DFT results

HSE06 predicts that the (10-10) face of CaBi (space group P6_3/mmc) (8.4 Å slab) (remark: doubtful: it includes the strain energy of another functional's geometry) has a surface formation energy of 0.47 J/m².
r²SCAN+rVV10 predicts that the (110) face of Rb2KCoH6 (space group Fm-3m) (8.8 Å slab) (remark: doubtful: it includes the strain energy of another functional's geometry) has a surface formation energy of 0.55 J/m².
BLYP predicts that the (001) face of SrPdP (space group P2_13) (12.7 Å slab) (remark: doubtful: it includes the strain energy of another functional's geometry) has a surface formation energy of 0.73 J/m².
HISS gives the (110) face of SnS (space group I4/m) (11.8 Å slab) (remark: doubtful: it includes the strain energy of another functional's geometry) a surface formation energy of 0.08 J/m².
optB88-vdW predicts that the (100) face of Na4LiI5 (space group Immm) (8.9 Å slab) (remark: doubtful: it includes the strain energy of another functional's geometry) has a surface formation energy of 0.36 J/m².
HSE06 predicts that the (100) surface of PtCu3 (space group I4/mmm) (3.7 Å film) (remark: doubtful: it includes the strain energy of another functional's geometry) has a surface formation energy of 1.64 J/m².
PBEsol predicts that the (100) surface of Fe5Ir (space group Cmmm) (8.1 Å film) has a surface formation energy of 2.75 J/m².
vdW-DF3-opt1 gives the (110) surface of Ag2TeS (space group Cmc21) (4.1 Å film) (remark: doubtful: it includes the strain energy of another functional's geometry) a surface formation energy of 0.38 J/m².
BEEF-vdW gives the (001) face of Fe4Pt3Pd2 (space group C2/m) (7.7 Å slab) (remark: doubtful: it includes the strain energy of another functional's geometry) a surface formation energy of 1.95 J/m².
r²SCAN+SOC gives the (100) surface of Au6Ag2Zn3 (space group C2/m) (9.2 Å film) (remark: doubtful: it includes the strain energy of another functional's geometry) a surface formation energy of 1.07 J/m².
MACE-MPA-0 (machine-learned potential) predicts that the (11-20) surface of CaCoNi2Ga4 (space group R-3m) (6.0 Å film) has a surface formation energy of 1.07 J/m².
PET-OMat-S (machine-learned potential) predicts that the (100) surface of FeCoSn4 (space group I422) (9.5 Å film) has a surface formation energy of 0.71 J/m².
r2SCAN predicts that the (100) face of Al3PAs2 (space group I-4m2) (6.0 Å slab) (remark: doubtful: it includes the strain energy of another functional's geometry) has a surface formation energy of 0.98 J/m².
r2SCAN gives the (100) face of ZrS (space group P4/nmm) (12.5 Å slab) a surface formation energy of 1.26 J/m².
HISS predicts that the (100) face of SrNi2P2 (space group I4/mmm) (3.9 Å slab) (remark: doubtful: it includes the strain energy of another functional's geometry) has a surface formation energy of 0.73 J/m².
HISS gives the (010) face of Y6SbTe3S2 (space group C2/m) (6.2 Å slab) (remark: doubtful: it includes the strain energy of another functional's geometry) a surface formation energy of 0.93 J/m².
HSE06 gives the (311) surface of cubic Ca2Sn (space group Fm-3m) (11.3 Å film) (remark: doubtful: it includes the strain energy of another functional's geometry) a surface formation energy of 0.99 J/m².
WC gives the (10-10) surface of NbV2 (space group P63/mmc) (8.7 Å film) (remark: doubtful: it includes the strain energy of another functional's geometry) a surface formation energy of 2.93 J/m².
PBEsol predicts that the (010) surface of MgLa2ZrO6 (space group P21/c) (11.5 Å film) has a surface formation energy of 1.17 J/m².
HSE06 gives the (110) face of YZr2Ga (space group Cmcm) (4.2 Å slab) (remark: doubtful: it includes the strain energy of another functional's geometry) a surface formation energy of 1.58 J/m².
PBEsol predicts that the (100) face of Cd2Zn3S4Se (space group I-4m2) (7.9 Å slab) has a surface formation energy of 0.44 J/m².
r²SCAN+SOC predicts that the (101) surface of Mg5Pt3 (space group I4/mcm) (7.0 Å film) (remark: doubtful: it includes the strain energy of another functional's geometry) has a surface formation energy of 1.17 J/m².
r²SCAN+D3(BJ)+SOC predicts that the (100) face of Ba2InO3Br (space group P4/nmm) (10.6 Å slab) (remark: doubtful: it includes the strain energy of another functional's geometry) has a surface formation energy of 0.88 J/m².
PBEsol gives the (100) surface of Mg8Pd2Sn3 (space group Cmmm) (13.0 Å film) a surface formation energy of 0.63 J/m².
MACE-MPA-0 (machine-learned potential) predicts that the (101) surface of RuNi2Ga3 (space group P4/mmm) (8.4 Å film) has a surface formation energy of 1.69 J/m².
PBEsol gives the (001) face of WRh4Pt4 (space group I4/mmm) (3.9 Å slab) a surface formation energy of 2.72 J/m².
r2SCAN predicts that the (11-20) face of BaBi2O6 (space group P-31m) (5.6 Å slab) has a surface formation energy of 0.87 J/m².
SevenNet-l3i5 (machine-learned potential) gives the (11-20) surface of CaPuO4 (space group R-3m) (5.8 Å film) a surface formation energy of 0.61 J/m².
PET-MAD-S 1.6 (machine-learned potential) gives the (100) face of RaAgSF (space group P4/nmm) (8.6 Å slab) a surface formation energy of 0.55 J/m².
vdW-DF-C09 gives the (110) face of YTi2Co3 (space group P4/mmm) (10.5 Å slab) (remark: doubtful: it includes the strain energy of another functional's geometry) a surface formation energy of 2.04 J/m².
PBEsol predicts that the (001) surface of HfCrSi (space group Pnma) (11.7 Å film) has a surface formation energy of 2.77 J/m².
r2SCAN predicts that the (110) face of Co3Pt2Ni4 (space group C2/m) (9.7 Å slab) (remark: doubtful: it includes the strain energy of another functional's geometry) has a surface formation energy of 2.39 J/m².